DFT results

When 3R-WSe2 in R3m is calculated with rev-vdW-DF2, the elastic stiffness c44 is 15.68 GPa and the ν_VRH is 0.212.
When tetragonal BeAg2I4 in I-42m is calculated with SevenNet-0 (machine-learned potential), the elastic stiffness c44 is 7.14 GPa, the ν_VRH is 0.304, the polycrystalline longitudinal elastic wave velocity vl is 1.904 km s⁻¹, the transverse elastic wave velocity in the polycrystal is 1.010 km s⁻¹ and the Debye temperature ΘD from the average sound velocity is 100.4 K.
When tetragonal ordered MgS0.2Se0.8 in I-4 is calculated with PET-MAD-S 1.6 (machine-learned potential), the elastic stiffness c44 is 26.54 GPa, the maximum phonon frequency at Γ (simulation cell) is 327.4 cm^-1, the ν_VRH is 0.336, the polycrystalline longitudinal elastic wave velocity vl is 4.904 km s⁻¹, the transverse elastic wave velocity in the polycrystal is 2.436 km s⁻¹ and the Debye temperature ΘD from the average sound velocity is 276.2 K.
We ran PET-OMAD-S (machine-learned potential) on trigonal Mg2CdHgTe4 in P3m1 and found that its elastic stiffness c44 is 9.88 GPa, its ν_VRH is 0.361, its polycrystalline longitudinal elastic wave velocity vl is 3.148 km s⁻¹, its transverse elastic wave velocity in the polycrystal is 1.467 km s⁻¹ and its Debye temperature ΘD from the average sound velocity is 152.0 K.
We ran MACE-MPA-0 (machine-learned potential) on Sc6RuP2 in P-62m and found that its elastic stiffness c44 is 63.97 GPa, its ν_VRH is 0.297, its polycrystalline longitudinal elastic wave velocity vl is 6.023 km s⁻¹, its transverse elastic wave velocity in the polycrystal is 3.236 km s⁻¹ and its Debye temperature ΘD from the average sound velocity is 401.7 K.
When tetragonal Co2Pt4AuCu in P4mm is calculated with EAM (force field), the elastic stiffness c44 is 69.26 GPa and the ν_VRH is 0.388.
When tetragonal Zr8Cu in I4/mmm is calculated with MEAM (force field), the elastic stiffness c44 is 53.87 GPa, the ν_VRH is 0.328, the polycrystalline longitudinal elastic wave velocity vl is 4.688 km s⁻¹, the transverse elastic wave velocity in the polycrystal is 2.370 km s⁻¹ and the Debye temperature ΘD from the average sound velocity is 282.7 K.
When TaRuCu2 in I4/mmm is calculated with PET-MAD-S 1.6 (machine-learned potential), the elastic stiffness c44 is 114.5 GPa, the ν_VRH is 0.375, the polycrystalline longitudinal elastic wave velocity vl is 4.550 km s⁻¹, the transverse elastic wave velocity in the polycrystal is 2.035 km s⁻¹ and the Debye temperature ΘD from the average sound velocity is 286.2 K.
We ran HSE06 on ScAgS2 in P3m1 and found that its elastic stiffness c44 is 13.95 GPa, its ν_VRH is 0.351, its polycrystalline longitudinal elastic wave velocity vl is 4.883 km s⁻¹, its transverse elastic wave velocity in the polycrystal is 2.341 km s⁻¹ and its Debye temperature ΘD from the average sound velocity is 283.9 K.
When tetragonal CoNi3Cu2 in P4mm is calculated with PET-OMat-S (machine-learned potential), the elastic stiffness c44 is 111.8 GPa, the ν_VRH is 0.312, the polycrystalline longitudinal elastic wave velocity vl is 5.596 km s⁻¹, the transverse elastic wave velocity in the polycrystal is 2.927 km s⁻¹ and the Debye temperature ΘD from the average sound velocity is 437.0 K.
We ran PET-OMat-S (machine-learned potential) on tetragonal Ni6AgBi in P4/mmm and found that its elastic stiffness c44 is 67.67 GPa, its maximum phonon frequency at Γ (simulation cell) is 239.7 cm^-1, its ν_VRH is 0.349, its polycrystalline longitudinal elastic wave velocity vl is 4.586 km s⁻¹, its transverse elastic wave velocity in the polycrystal is 2.208 km s⁻¹ and its Debye temperature ΘD from the average sound velocity is 313.1 K.
We ran SevenNet-0 (machine-learned potential) on Nb4WMo5 in P4/mmm and found that its elastic stiffness c44 is 24.87 GPa, its ν_VRH is 0.435, its polycrystalline longitudinal elastic wave velocity vl is 5.126 km s⁻¹, its transverse elastic wave velocity in the polycrystal is 1.736 km s⁻¹ and its Debye temperature ΘD from the average sound velocity is 229.2 K.
When hexagonal Zr6Ga2P in P-62m is calculated with PET-OMat-S (machine-learned potential), the elastic stiffness c44 is 67.74 GPa, the maximum phonon frequency at Γ (simulation cell) is 367.3 cm^-1, the ν_VRH is 0.280, the polycrystalline longitudinal elastic wave velocity vl is 5.382 km s⁻¹, the transverse elastic wave velocity in the polycrystal is 2.976 km s⁻¹ and the Debye temperature ΘD from the average sound velocity is 363.5 K.
When tetragonal Ni4CuAl3 in P4/mmm is calculated with PET-OMat-S (machine-learned potential), the elastic stiffness c44 is 113.7 GPa and the ν_VRH is 0.361.
When hexagonal SrAuP in P-6m2 is calculated with MACE-MPA-0 (machine-learned potential), the elastic stiffness c44 is 29.30 GPa, the ν_VRH is 0.279, the polycrystalline longitudinal elastic wave velocity vl is 3.801 km s⁻¹, the transverse elastic wave velocity in the polycrystal is 2.105 km s⁻¹ and the Debye temperature ΘD from the average sound velocity is 244.0 K.
When rhombohedral Mg4Au3As in R-3m is calculated with PET-MAD-S 1.6 (machine-learned potential), the elastic stiffness c44 is 20.14 GPa, the ν_VRH is 0.361, the polycrystalline longitudinal elastic wave velocity vl is 3.386 km s⁻¹, the transverse elastic wave velocity in the polycrystal is 1.578 km s⁻¹ and the Debye temperature ΘD from the average sound velocity is 201.3 K.